Calculations on Cs2MnTe3O12 (R-3m, no. 166) with r²SCAN yield a maximum magnetic moment on an individual atom of 2.47 μ_B, a saturation magnetisation μ_0M_s of 0.00 T and an energy gain of the FM state over the most stable alternative spin configuration of -1 meV per magnetic atom.